Calculated properties

Within LDA, SnZnCu2Se4 (space group I-42m) (uniaxial strain ∥ [001]: -3%) is found to have an energy relative to the unstrained cell of 2.957 meV/atom and a uniaxial stress, positive in tension of -1.365 GPa.

Within MACE-MPA-0 (machine-learned potential), B20 NiSi (space group P213) (uniaxial strain ∥ [111]: +3.6%) is found to have an energy relative to the unstrained cell of 7.478 meV/atom and a uniaxial stress, positive in tension of 5.750 GPa.

InScY2N4 (space group P2/m) ((010)-plane biaxial strain: -1.5%) was studied in PBEsol, where its energy relative to the unstrained cell equals 7.266 meV/atom and its mean in-plane stress, positive in tension equals -5.875 GPa.

Mo2SSe3 (space group P-6m2) (biaxially strained by +1.5% in the (0001) plane, cell otherwise fixed) was studied in GFN1-xTB (tight binding) (remark: doubtful: it relaxed to a cell whose proportions differ from the given one's by over 8%), where its energy relative to the unstrained cell equals 4.368 meV/atom and its mean in-plane stress, positive in tension equals 2.311 GPa.

GaInN2 (space group P3m1) (+3% [11-20]/[1-100] shear strain) was studied in PET-OMat-S (machine-learned potential), where its energy relative to the unstrained cell equals 2.864 meV/atom and its shear stress equals 2.184 GPa.

Cu3NiIr2Co2 (space group P1) ((001)-plane biaxial strain: -0.8%) was studied in MACE-MPA-0 (machine-learned potential), where its energy relative to the unstrained cell equals 2.008 meV/atom and its mean in-plane stress, positive in tension equals -3.322 GPa.

Within SevenNet-0 (machine-learned potential), NiMoHf (space group Imma) ((001)-plane biaxial strain: -0.5%) is found to have an energy relative to the unstrained cell of 0.345 meV/atom and a mean in-plane stress, positive in tension of -0.675 GPa.

Within PET-OMat-S (machine-learned potential), NbTiSr2O6 (space group P4/mmm) (biaxially strained by -3% in the (001) plane, cell otherwise fixed) is found to have an energy relative to the unstrained cell of 33.47 meV/atom and a mean in-plane stress, positive in tension of -15.03 GPa.

orthorhombic NbKO3 ((100)-plane biaxial strain: -1%) was studied in PET-OMat-S (machine-learned potential), where its energy relative to the unstrained cell equals 1.163 meV/atom and its mean in-plane stress, positive in tension equals -1.455 GPa.

NbNaO3 (space group R3c) (biaxially strained by +2.4% in the (0001) plane, cell otherwise fixed) was studied in PET-OMat-S (machine-learned potential), where its energy relative to the unstrained cell equals 10.31 meV/atom and its mean in-plane stress, positive in tension equals 4.988 GPa.

Within PET-OMat-S (machine-learned potential), TiHfO4 (space group I-4m2) (biaxially strained by +2% in the (001) plane, cell otherwise fixed) is found to have an energy relative to the unstrained cell of 13.85 meV/atom and a mean in-plane stress, positive in tension of 8.127 GPa.

Within SevenNet-0 (machine-learned potential), Ti2LaNaO6 (space group I-42m) (uniaxial strain ∥ [001]: -2.25%) is found to have an energy relative to the unstrained cell of 4.943 meV/atom and a uniaxial stress, positive in tension of -6.117 GPa.

Within PBEsol, antiferrodistortive TiSrO3 ((001)-plane biaxial strain: +0.75%) is found to have an energy relative to the unstrained cell of 1.191 meV/atom and a mean in-plane stress, positive in tension of 2.434 GPa.

Within PBEsol, Bi2O3 (space group Fdd2) ((010)-plane biaxial strain: +1%) is found to have an energy relative to the unstrained cell of 0.865 meV/atom and a mean in-plane stress, positive in tension of 0.941 GPa.

Within LDA, Ga2In2SSe3 (space group P3m1) (biaxially strained by -1.5% in the (0001) plane, cell otherwise fixed) is found to have an energy relative to the unstrained cell of 4.071 meV/atom and a mean in-plane stress, positive in tension of -1.790 GPa.

Within PBEsol, Os2Bi2O7 (space group Fd-3m) (biaxially strained by +1.5% in the (001) plane, cell otherwise fixed) is found to have an energy relative to the unstrained cell of 7.035 meV/atom and a mean in-plane stress, positive in tension of 6.295 GPa.

Within r2SCAN, Al4P2AsSb (space group Pmm2) (uniaxial strain ∥ [010]: -1%) is found to have an energy relative to the unstrained cell of 0.898 meV/atom and a uniaxial stress, positive in tension of -1.222 GPa.

Within Stillinger-Weber (force field), ZnHg2CdTe4 (space group Pmm2) (uniaxial strain ∥ [001]: +1.2%) is found to have an energy relative to the unstrained cell of 0.530 meV/atom and a uniaxial stress, positive in tension of 0.438 GPa.

Within BLYP+D3, Zn5C2Te (space group P-62m) ((0001)-plane biaxial strain: -3%) is found to have an energy relative to the unstrained cell of 18.10 meV/atom and a mean in-plane stress, positive in tension of -6.017 GPa.

Sc3AlN4 (space group R-3m) (-1.6% uniaxial strain along [0001]) was studied in PET-MAD-S 1.6+D3(BJ) (machine-learned potential), where its energy relative to the unstrained cell equals 3.713 meV/atom and its uniaxial stress, positive in tension equals -7.243 GPa.

Within Tersoff (force field), 19H-SiC (+4.5% strain along [0001], no Poisson relaxation) is found to have an energy relative to the unstrained cell of 33.57 meV/atom and a uniaxial stress, positive in tension of 22.80 GPa.

Pd2CsF5 (space group Imma) ((001)-plane biaxial strain: +1.5%) was studied in PET-MAD-S 1.6 (machine-learned potential), where its energy relative to the unstrained cell equals 1.584 meV/atom and its mean in-plane stress, positive in tension equals 0.965 GPa.

Within PET-OMat-S (machine-learned potential), AlGaO3 (space group R3c) ((0001)-plane biaxial strain: -1.2%) is found to have an energy relative to the unstrained cell of 4.042 meV/atom and a mean in-plane stress, positive in tension of -5.914 GPa.

Ge3Si (space group C2/m) (+2% uniaxial strain along [001]) was studied in r2SCAN, where its energy relative to the unstrained cell equals 3.979 meV/atom and its uniaxial stress, positive in tension equals 2.872 GPa.

HfSSe (space group P3m1) ((0001)-plane biaxial strain: +0.5%) was studied in LDA, where its energy relative to the unstrained cell equals 0.517 meV/atom and its mean in-plane stress, positive in tension equals 0.802 GPa.

Within PET-MAD-S 1.6 (machine-learned potential), MoW2N3 (space group R3) ((0001)-plane biaxial strain: -0.8%) is found to have an energy relative to the unstrained cell of 0.835 meV/atom and a mean in-plane stress, positive in tension of -1.346 GPa.

PdPt7GeSi7 (space group Pm) ((001)-plane biaxial strain: +2%) was studied in PET-MAD-S 1.6 (machine-learned potential), where its energy relative to the unstrained cell equals 8.124 meV/atom and its mean in-plane stress, positive in tension equals 4.056 GPa.

AlGa2P3 (space group I-4m2) ((110)-plane biaxial strain: +2%) was studied in PBEsol, where its energy relative to the unstrained cell equals 6.376 meV/atom and its mean in-plane stress, positive in tension equals 2.545 GPa.

Within SevenNet-0 (machine-learned potential), Ni3Sn2Sb2 (space group Cm) (+1% biaxial strain in the (001) plane) is found to have an energy relative to the unstrained cell of 0.817 meV/atom and a mean in-plane stress, positive in tension of 0.701 GPa.

Within rigid-ion Morse (force field), SnGeO4 (space group P2/c) ((100)-plane biaxial strain: -1.2%) is found to have an energy relative to the unstrained cell of 3.982 meV/atom and a mean in-plane stress, positive in tension of -5.140 GPa.

Within PBEsol, Nb5N6 (space group P63/mcm) ((11-20)-plane biaxial strain: +2%) is found to have an energy relative to the unstrained cell of 14.98 meV/atom and a mean in-plane stress, positive in tension of 10.96 GPa.

Within MACE-MPA-0 (machine-learned potential), NbTaLi2O6 (space group C2) (uniaxial strain ∥ [010]: +0.5%) is found to have an energy relative to the unstrained cell of 0.158 meV/atom and a uniaxial stress, positive in tension of 0.773 GPa.